Within r²SCAN+rVV10 with HSE06 band edges, hexagonal NbN(101̄0) on a cubic Li₂S(111) substrate (remark: this method failed a lab check: a barrier's change between two metals on one substrate) is found to have an electron injection barrier of 3.84 eV and a hole injection barrier of 0.486 eV.

the orthorhombic Cu₃Sn(100)/cubic BAs(110) interface was studied in r²SCAN+rVV10, where its shortest film–substrate distance equals 2.14 Å and its interfacial dipole equals -0.298 eV.